Within r²SCAN, TlK4F5 (Immm) is found to have a per-atom electron population of the occupied F(2p) states of 5.8 and an occupied F 2p band center relative to the valence band maximum of -2.43 eV. Al2GaLa2Si (P-6m2) was studied in r²SCAN, where its per-atom electron population of the occupied Ga(4p) states equals 2.4, its occupied Ga 4p band centre relative to EF equals -2.08 eV, its per-atom electron population of the occupied Al(3p) states equals 2.1, its occupied Al 3p band centre relative to EF equals -2.71 eV, its per-atom electron population of the occupied Si(3p) states equals 3.0 and its occupied Si 3p band centre relative to EF equals -2.87 eV. Within r²SCAN, NbCoNiPt (Pmmm) is found to have a per-atom electron population of the occupied Pt(5d) states of 8.9 and an occupied Pt 5d band centre relative to EF of -4.73 eV. Within r²SCAN, Co2Zr2Y (I4/mmm) is found to have a per-atom electron population of the occupied Y(4d) states of 2.0, an occupied Y 4d band centre relative to EF of -1.78 eV, a per-atom electron population of the occupied Zr(4d) states of 3.2, an occupied Zr 4d band centre relative to EF of -1.77 eV, a per-atom electron population of the occupied Co(3d) states of 7.9 and an occupied Co 3d band centre relative to EF of -1.80 eV. Within r²SCAN, GaNaSiO4 (P63) is found to have a per-atom electron population of the occupied Ga(4s) states of 0.5, an occupied Ga 4s band center relative to the valence band maximum of -5.94 eV, a per-atom electron population of the occupied Ga(4p) states of 0.8, an occupied Ga 4p band center relative to the valence band maximum of -3.45 eV, a per-atom electron population of the occupied Si(3p) states of 0.9 and an occupied Si 3p band center relative to the valence band maximum of -3.55 eV. EuNaS2 (R-3m) was studied in r²SCAN, where its per-atom electron population of the occupied Eu(5d) states equals 1.8, its per-atom electron population of the occupied Eu(4f) states equals 6.4, its occupied Eu 4f band centre relative to EF equals -0.91 eV, its per-atom electron population of the occupied S(3p) states equals 4.8 and its occupied S 3p band centre relative to EF equals -1.59 eV. Rh2NiSe4 (C2/m) was studied in r²SCAN, where its per-atom electron population of the occupied Ni(3d) states equals 8.6, its occupied Ni 3d band centre relative to EF equals -2.54 eV, its per-atom electron population of the occupied Rh(4d) states equals 8.0, its occupied Rh 4d band centre relative to EF equals -2.80 eV, its per-atom electron population of the occupied Se(4p) states equals 4.4 and its occupied Se 4p band centre relative to EF equals -3.96 eV. CdRbAsO4 (P21/m) was studied in r²SCAN, where its per-atom electron population of the occupied As(4p) states equals 1.2, its occupied As 4p band center relative to the valence band maximum equals -3.97 eV, its per-atom electron population of the occupied O(2p) states equals 5.1 and its occupied O 2p band center relative to the valence band maximum equals -1.86 eV. CuRhLa2Ge2 (P-6m2) was studied in r²SCAN, where its per-atom electron population of the occupied La(5d) states equals 2.0, its occupied La 5d band centre relative to EF equals -2.20 eV, its per-atom electron population of the occupied La(4f) states equals 0.2, its occupied La 4f band centre relative to EF equals -1.46 eV, its per-atom electron population of the occupied Rh(4d) states equals 8.4 and its occupied Rh 4d band centre relative to EF equals -2.41 eV. Zn4SeS3 (P-43m) was studied in r²SCAN, where its per-atom electron population of the occupied Zn(3d) states equals 10, its occupied Zn 3d band center relative to the valence band maximum equals -6.23 eV, its per-atom electron population of the occupied Se(4p) states equals 5.2, its occupied Se 4p band center relative to the valence band maximum equals -2.23 eV, its per-atom electron population of the occupied S(3p) states equals 5.2 and its occupied S 3p band center relative to the valence band maximum equals -2.73 eV. Within r2SCAN+U, MgNi3(P2O7)2 (P21/c) is found to have a per-atom electron population of the occupied Ni(3d) states of 8.2, an occupied Ni 3d band center relative to the valence band maximum of -2.34 eV, a per-atom electron population of the occupied P(3p) states of 1.1, an occupied P 3p band center relative to the valence band maximum of -5.66 eV, a per-atom electron population of the occupied O(2p) states of 5.1 and an occupied O 2p band center relative to the valence band maximum of -3.28 eV. RhNiLa2O6 (P21/c) was studied in r2SCAN+U, where its per-atom electron population of the occupied La(5d) states equals 1.1, its occupied La 5d band center relative to the valence band maximum equals -3.57 eV, its per-atom electron population of the occupied La(4f) states equals 0.2, its occupied La 4f band center relative to the valence band maximum equals -2.54 eV, its per-atom electron population of the occupied Ni(3d) states equals 8.2 and its occupied Ni 3d band center relative to the valence band maximum equals -3.36 eV. BiPd (P63/mmc) was studied in r²SCAN, where its per-atom electron population of the occupied Pd(4d) states equals 9.3, its occupied Pd 4d band centre relative to EF equals -3.12 eV, its per-atom electron population of the occupied Bi(6s) states equals 1.8, its occupied Bi 6s band centre relative to EF equals -11.07 eV, its per-atom electron population of the occupied Bi(6p) states equals 3.1 and its occupied Bi 6p band centre relative to EF equals -3.24 eV. UCl4F (I4/m) was studied in r2SCAN+rVV10, where its per-atom electron population of the occupied U(6d) states equals 1.7, its occupied U 6d band center relative to the valence band maximum equals -3.24 eV, its per-atom electron population of the occupied U(5f) states equals 2.7, its occupied U 5f band center relative to the valence band maximum equals -1.13 eV, its per-atom electron population of the occupied Cl(3p) states equals 5.1 and its occupied Cl 3p band center relative to the valence band maximum equals -1.98 eV. RhCa2Ba (Cmcm) was studied in r²SCAN, where its per-atom electron population of the occupied Ba(5p) states equals 6.0, its occupied Ba 5p band centre relative to EF equals -13.95 eV, its per-atom electron population of the occupied Rh(4d) states equals 9.1 and its occupied Rh 4d band centre relative to EF equals -1.77 eV. Within r²SCAN, Ga2CoY6 (P-62m) is found to have a per-atom electron population of the occupied Ga(4p) states of 2.5 and an occupied Ga 4p band centre relative to EF of -1.47 eV. C21H18O7 (P1) was studied in r2SCAN+rVV10, where its per-atom electron population of the occupied C(2p) states equals 2.6, its occupied C 2p band center relative to the valence band maximum equals -5.49 eV, its per-atom electron population of the occupied H(1s) states equals 0.6, its occupied H 1s band center relative to the valence band maximum equals -5.92 eV, its per-atom electron population of the occupied O(2p) states equals 4.3 and its occupied O 2p band center relative to the valence band maximum equals -4.70 eV. HgK4Br6 (P4/mnc) was studied in r2SCAN+rVV10, where its per-atom electron population of the occupied K(3p) states equals 6.0, its occupied K 3p band center relative to the valence band maximum equals -12.07 eV, its per-atom electron population of the occupied Hg(5d) states equals 9.9, its occupied Hg 5d band center relative to the valence band maximum equals -5.64 eV, its per-atom electron population of the occupied Br(4p) states equals 5.7 and its occupied Br 4p band center relative to the valence band maximum equals -1.15 eV. Pa2InSe6 (C2/m) was studied in r2SCAN+rVV10, where its per-atom electron population of the occupied Se(4p) states equals 4.3 and its occupied Se 4p band centre relative to EF equals -3.08 eV. Within r2SCAN+U, AcRhPuO6 (P312) is found to have a per-atom electron population of the occupied Pu(6d) states of 1.5, an occupied Pu 6d band center relative to the valence band maximum of -4.52 eV, a per-atom electron population of the occupied Pu(5f) states of 4.7, an occupied Pu 5f band center relative to the valence band maximum of -2.35 eV, a per-atom electron population of the occupied O(2p) states of 4.6 and an occupied O 2p band center relative to the valence band maximum of -3.50 eV. Within r²SCAN, FeSbAs (P21/c) is found to have a per-atom electron population of the occupied As(4s) states of 1.7, an occupied As 4s band centre relative to EF of -11.08 eV, a per-atom electron population of the occupied As(4p) states of 3.6 and an occupied As 4p band centre relative to EF of -3.41 eV. Within r²SCAN, FeLaGe2 (Cmmm) is found to have a per-atom electron population of the occupied Ge(4s) states of 1.4, an occupied Ge 4s band centre relative to EF of -8.95 eV, a per-atom electron population of the occupied Ge(4p) states of 2.9 and an occupied Ge 4p band centre relative to EF of -3.11 eV. Within r²SCAN, Sn2Mg2BaO7 (I4/mmm) is found to have a per-atom electron population of the occupied Ba(5p) states of 5.9, an occupied Ba 5p band center relative to the valence band maximum of -10.85 eV, a per-atom electron population of the occupied Sn(5s) states of 0.6, an occupied Sn 5s band center relative to the valence band maximum of -6.88 eV, a per-atom electron population of the occupied Sn(5p) states of 0.9 and an occupied Sn 5p band center relative to the valence band maximum of -4.19 eV. SnCo3La3 (P63/m) was studied in r²SCAN, where its per-atom electron population of the occupied Sn(5s) states equals 1.5, its occupied Sn 5s band centre relative to EF equals -6.91 eV, its per-atom electron population of the occupied Sn(5p) states equals 2.9 and its occupied Sn 5p band centre relative to EF equals -1.58 eV. Ru3Rh5 (Pmm2) was studied in r²SCAN, where its per-atom electron population of the occupied Ru(4d) states equals 7.1, its occupied Ru 4d band centre relative to EF equals -3.41 eV, its per-atom electron population of the occupied Rh(4d) states equals 8.1 and its occupied Rh 4d band centre relative to EF equals -3.30 eV. C16H15ClN2O6 (P-1) was studied in r2SCAN+rVV10, where its per-atom electron population of the occupied N(2p) states equals 3.0, its occupied N 2p band center relative to the valence band maximum equals -6.63 eV, its per-atom electron population of the occupied Cl(3p) states equals 5.0 and its occupied Cl 3p band center relative to the valence band maximum equals -3.33 eV. Within r²SCAN, Au3Ag2Pd3 (Immm) is found to have a per-atom electron population of the occupied Pd(4d) states of 9.5, an occupied Pd 4d band centre relative to EF of -2.00 eV, a per-atom electron population of the occupied Ag(4d) states of 9.9, an occupied Ag 4d band centre relative to EF of -4.38 eV, a per-atom electron population of the occupied Au(5d) states of 9.7 and an occupied Au 5d band centre relative to EF of -3.97 eV. FeCu2Ba2O6 (C2/m) was studied in r2SCAN+U, where its per-atom electron population of the occupied O(2p) states equals 5.2 and its occupied O 2p band centre relative to EF equals -2.70 eV. Within r²SCAN, BiAu5Mg (P4/mmm) is found to have a per-atom electron population of the occupied Au(5d) states of 9.7, an occupied Au 5d band centre relative to EF of -4.63 eV, a per-atom electron population of the occupied Bi(6s) states of 2.0, an occupied Bi 6s band centre relative to EF of -11.00 eV, a per-atom electron population of the occupied Bi(6p) states of 3.3 and an occupied Bi 6p band centre relative to EF of -3.20 eV. CrIn3Cl6 (R-3c) was studied in r2SCAN+U+rVV10, where its per-atom electron population of the occupied In(5s) states equals 1.9, its occupied In 5s band center relative to the valence band maximum equals -2.09 eV, its per-atom electron population of the occupied In(5p) states equals 0.8, its per-atom electron population of the occupied Cr(3d) states equals 4.5, its occupied Cr 3d band center relative to the valence band maximum equals -3.12 eV and its per-atom electron population of the occupied Cl(3p) states equals 5.4. SnY3Se2 (Immm) was studied in r2SCAN+rVV10, where its per-atom electron population of the occupied Y(4d) states equals 2.0, its per-atom electron population of the occupied Sn(5s) states equals 1.3, its occupied Sn 5s band centre relative to EF equals -7.73 eV, its per-atom electron population of the occupied Sn(5p) states equals 3.2, its occupied Sn 5p band centre relative to EF equals -2.01 eV and its per-atom electron population of the occupied Se(4p) states equals 4.6. Within r²SCAN, SiO2 (Cmcm) is found to have a per-atom electron population of the occupied Si(3p) states of 0.9, an occupied Si 3p band center relative to the valence band maximum of -4.81 eV, a per-atom electron population of the occupied O(2p) states of 5.2 and an occupied O 2p band center relative to the valence band maximum of -2.91 eV.